Within LAK on r2SCAN geometries, an O atom (bonded to 1 In and 2 Ga; 2.80 Å from the defect) at an O vacancy holding one H (charge +1; as H on metal; the missing O was bonded to 3 Ga; nearest metals Ga at 1.9 Å, Ga at 2.1 Å, Ga at 2.4 Å, Ga at 3.4 Å and Ga at 3.6 Å) in amorphous ternary oxide containing indium and gallium in a mole ratio of 1 to 5 (remark: such values missed their lab check; a learned potential made the glass; includes a lasting rearrangement of the glass) is found to have a C_Q(¹⁷O) of 4.32 MHz.

Within LAK on r2SCAN geometries, an O atom (bonded to 3 In at 2.05 to 2.07 Å) in amorphous ternary oxide containing indium and zinc in a mole ratio of 5 to 1 (sample 6, generated by quenching, no defect introduced) (remark: such values missed their lab check; a learned potential made the glass) is found to have a C_Q(¹⁷O) of 4.67 MHz.

Within r²SCAN, an O atom (bonded to 3 In and 1 Ga; 2.94 Å from the defect) at interstitial H (charge -1; as H on metal; nearest metals In at 1.8 Å, Ga at 2.5 Å, Zn at 2.7 Å, In at 3.0 Å and Ga at 3.1 Å) in a-InGaZnO (In:Ga:Zn = 3:2:1) (remark: such values missed their lab check; a learned potential made the glass; usually not the lowest form at this charge) is found to have a C_Q(¹⁷O) of 1.05 MHz and an EFG asymmetry parameter η of 0.15.

Within LAK on r2SCAN geometries, an O atom (bonded to 2 In, 1 Ga and 1 Zn; 3.75 Å from the defect) at interstitial H (charge -1; as H on metal; nearest metals Ga at 1.6 Å, Zn at 1.8 Å, Ga at 2.8 Å, Ga at 2.9 Å and In at 3.1 Å) in amorphous In-Ga-Zn oxide (In:Ga:Zn = 1:4:1) (remark: such values missed their lab check; a learned potential made the glass; usually not the lowest form at this charge; includes a lasting rearrangement of the glass) is found to have a C_Q(¹⁷O) of -2.47 MHz.

Within HSE06 on r2SCAN geometries, an O atom (bonded to 4 In; 3.82 Å from the defect) at interstitial H (charge -1; as a hydroxyl; nearest metals In at 2.5 Å, In at 2.5 Å, In at 2.6 Å, In at 2.8 Å and In at 3.2 Å) in amorphous ternary oxide containing indium and gallium in a mole ratio of 3 to 1 (remark: such values missed their lab check; a learned potential made the glass; metals trap two of the electrons, and in HSE06 such forms are almost never as stable as charge +1; includes a lasting rearrangement of the glass) is found to have a C_Q(¹⁷O) of -3.76 MHz.

Within r²SCAN, an O atom (bonded to 4 Zn; 2.51 Å from the defect) at an O vacancy holding one H (charge -1; as H on metal; the missing O was bonded to 2 In and 2 Zn; nearest metals In at 1.4 Å, In at 2.3 Å, Zn at 2.4 Å, Zn at 3.1 Å and Zn at 3.1 Å) in amorphous In-Ga-Zn oxide (In:Ga:Zn = 2:1:3) (remark: such values missed their lab check; a learned potential made the glass; it may ionize in a larger cell; metals trap two of the electrons, and in HSE06 such forms are almost never as stable as charge +1; the sign means little, as η is near 1) is found to have a C_Q(¹⁷O) of -1.28 MHz and an EFG asymmetry parameter η of 0.97.

Within HSE06 on r2SCAN geometries, an O atom (bonded to 1 In and 2 Ga; 2.82 Å from the defect) at an O vacancy holding two H (charge +2; as one H on metal and a hydroxyl; the missing O was bonded to 2 Ga; nearest metals Ga at 1.8 Å, Ga at 2.0 Å, Ga at 2.7 Å, In at 3.3 Å and In at 3.5 Å) in amorphous ternary oxide containing indium and gallium in a mole ratio of 1 to 2 (remark: such values missed their lab check; a learned potential made the glass) is found to have a C_Q(¹⁷O) of 4.71 MHz.

Within r²SCAN, an O atom (bonded to 4 Zn; 3.07 Å from the defect) at an O vacancy holding one H (charge -1; as H on metal; the missing O was bonded to 1 Ga and 2 Zn; nearest metals Zn at 1.4 Å, Ga at 1.8 Å, Zn at 2.0 Å, Zn at 3.4 Å and In at 3.6 Å) in a-InGaZnO (In:Ga:Zn = 1:1:4) (remark: such values missed their lab check; a learned potential made the glass; it may ionize in a larger cell; metals trap two of the electrons, and in HSE06 such forms are almost never as stable as charge +1) is found to have a C_Q(¹⁷O) of 2.36 MHz and an EFG asymmetry parameter η of 0.81.

Within r2SCAN with semicore states, an O atom (bonded to 3 Ga at 1.82 to 1.95 Å) in amorphous Ga2O3 (defect-free, quenched sample 5) (remark: such values missed their lab check; a learned potential made the glass) is found to have a C_Q(¹⁷O) of 6.56 MHz.

An O atom (bonded to 2 Ga and 1 Zn; 2.55 Å from the defect) at an O vacancy holding two H (charge 0; as two H on metals; the missing O was bonded to 2 Ga and 1 Zn; nearest metals Zn at 1.7 Å, Ga at 1.9 Å, Ga at 2.1 Å, Ga at 3.1 Å and Zn at 3.3 Å) in a-InGaZnO (In:Ga:Zn = 1:2:1) was studied in LAK on r2SCAN geometries (remark: such values missed their lab check; a learned potential made the glass), where its C_Q(¹⁷O) equals 5.70 MHz.

An O atom (bonded to 3 In and 1 Zn; 3.41 Å from the defect) at an O vacancy holding two H (charge 0; as two H on metals; the missing O was bonded to 1 In and 2 Zn; nearest metals Zn at 2.0 Å, In at 2.1 Å, Zn at 2.3 Å, In at 3.4 Å and In at 3.4 Å) in amorphous ternary oxide containing indium and zinc in a mole ratio of 2 to 1 was studied in LAK on r2SCAN geometries (remark: such values missed their lab check; a learned potential made the glass), where its C_Q(¹⁷O) equals 2.97 MHz.

An O atom (of a hydroxyl; neighbours Zn at 1.94 Å (which has 4 O), In at 2.06 Å (6 O); H at 0.999 Å; 1.0 Å from the defect) at interstitial H (charge +1; as a hydroxyl; nearest metals Zn at 2.3 Å, Zn at 2.5 Å, In at 2.6 Å, In at 2.9 Å and Zn at 2.9 Å) in amorphous ternary oxide containing indium and zinc in a mole ratio of 1 to 3 was studied in HSE06 on r2SCAN geometries (remark: such values missed their lab check; a learned potential made the glass; includes a lasting rearrangement of the glass), where its C_Q(¹⁷O) equals -5.13 MHz and its EFG asymmetry parameter η equals 0.89.

An O atom (bonded to 1 In and 2 Ga at 1.85 to 2.25 Å) in amorphous ternary oxide containing indium and gallium in a mole ratio of 1 to 1 (sample 6, generated by quenching, no defect introduced) was studied in r2SCAN with semicore states (remark: such values missed their lab check; a learned potential made the glass), where its C_Q(¹⁷O) equals 5.09 MHz.

Within LAK on r2SCAN geometries, an O atom (bonded to 1 In, 1 Ga and 1 Zn; to 3 In and 1 Ga without the defect; 3.30 Å from the defect) at interstitial H (charge -1; as a hydroxyl; nearest metals Ga at 2.4 Å, Ga at 2.4 Å, In at 3.0 Å, In at 3.0 Å and Zn at 3.3 Å) in amorphous In-Ga-Zn oxide (In:Ga:Zn = 3:1:1) (remark: such values missed their lab check; a learned potential made the glass; metals trap two of the electrons, and in HSE06 such forms are almost never as stable as charge +1; includes a lasting rearrangement of the glass) is found to have a C_Q(¹⁷O) of 5.16 MHz.

An O atom (of a hydroxyl; neighbours In at 2.23 Å (which has 6 O), In at 2.26 Å (5 O), In at 2.40 Å (6 O); H at 0.984 Å; 0.98 Å from the defect) at interstitial H (charge +1; as a hydroxyl; nearest metals Ga at 2.5 Å, In at 2.6 Å, In at 2.6 Å, In at 2.8 Å and Zn at 3.2 Å) in a-InGaZnO (In:Ga:Zn = 2:3:1) was studied in HSE06 on r2SCAN geometries (remark: such values missed their lab check; a learned potential made the glass; includes a lasting rearrangement of the glass), where its C_Q(¹⁷O) equals -4.95 MHz and its EFG asymmetry parameter η equals 0.24.

Within r²SCAN, an O atom (bonded to 2 Ga and 1 Zn; 3.66 Å from the defect) at an O vacancy (charge 0; the missing O was bonded to 2 Ga and 1 Zn; nearest metals Zn at 1.5 Å, Ga at 1.8 Å, Ga at 2.1 Å, Zn at 3.1 Å and Zn at 3.3 Å) in a-InGaZnO (In:Ga:Zn = 1:1:2) (remark: such values missed their lab check; a learned potential made the glass; includes a lasting rearrangement of the glass) is found to have a C_Q(¹⁷O) of 5.06 MHz and an EFG asymmetry parameter η of 0.67.